DFT results

A neutral Ar interstitial in MgZr2Al (space group P4/mmm) (36-atom cell) was studied in HSE, where its electronic density of states near the Fermi level (within about 0.4 eV) equals 0.592 states/eV per atom. Within rev-vdW-DF2, cubic SnTi3 (space group Pm-3m, No. 221) is found to have an electronic density of states near the Fermi level (within about 0.4 eV) of 1.528 states/eV per atom. A neutral Ag vacancy (next to 2 Ag and 10 Au) in Au7Ag5 (space group C2/m) (36-atom cell) was studied in r²SCAN+SOC, where its electronic density of states near the Fermi level (within about 0.4 eV) equals 0.263 states/eV per atom. monoclinic Cu2PdSc8 (space group C2/m, No. 12) was studied in r²SCAN, where its electronic density of states near the Fermi level (within about 0.4 eV) equals 0.855 states/eV per atom.